DFT results

ScKS2 [R-3m], substitutional Cl on the S site, substituted fraction x = 1/14 / r2SCAN+D3(BJ)-ATM / energy of substitution: 0.31 eV